First-principles data

r2SCAN meta-GGA gives the (011) surface of Fe2Al3Si3 [P21/c] (no spin) a surface energy of 1.70 J/m2.
r2SCAN meta-GGA predicts that the (11-21) surface of 14H-silicon carbide (remark: may be polar) has a surface energy of 3.27 J/m2. When SiC (hexagonal, P63mc) is measured, the mean surface energy is 3 J/m².
r2SCAN+rVV10 gives the (11-23) surface of Ga$_{2}$S$_{3}$ (gallium(III) sulfide) [P-3m1] (remark: perhaps lowered by a distortion) a surface energy of 0.30 J/m2.
r2SCAN+rVV10 gives the (101) surface of Bi$_{4}$O$_{3}$(BO$_{3}$)$_{2}$ [P2$_{1}$/c] a surface energy of 0.65 J/m2.
r2SCAN meta-GGA predicts that the (0001) surface of Rh$_{2}$B [R3m] has a surface energy of 1.83 J/m2.
DFT (PBEsol) gives the (01-12) surface of V$_{5}$Ga$_{2}$C$_{3}$ [R-3m] a surface energy of 2.24 J/m2.
r2SCAN meta-GGA gives the (100) surface of FeSi$_{4}$P$_{4}$ [P1] (no spin) a surface energy of 1.43 J/m2.
r2SCAN meta-GGA gives the (102) surface of Hg$_{2}$CdZnS$_{4}$ [I-42m] a surface energy of 0.36 J/m2.
r2SCAN meta-GGA predicts that the (111) surface of NaCaPt2Ge [Cc] has a surface energy of 0.95 J/m2.
r2SCAN meta-GGA gives the (001) surface of Sr-åkermanite (strontium magnesium disilicate) [P-42$_{1}$m] a surface energy of 1.17 J/m2.
r2SCAN meta-GGA predicts that the (001) surface of calcium ferrite-type CaAl$_{2}$O$_{4}$ [Pnma] has a surface energy of 1.73 J/m2.
r2SCAN meta-GGA gives the (10-1) surface of Gd$_{8}$Al$_{7}$SiO$_{24}$ [P-1] a surface energy of 1.59 J/m2.